Calculated properties

We ran r²SCAN shifted to the HSE06 gap on NiScON [P4/mmm] and found that its refractive index at 589 nm (across c) is 2.94 and its refractive index at 589 nm (along c) is 2.78. When Nb$_7$Rh [R$\bar{3}$m] is calculated with DFT-r2SCAN, the volume is 17.4 Å³/atom.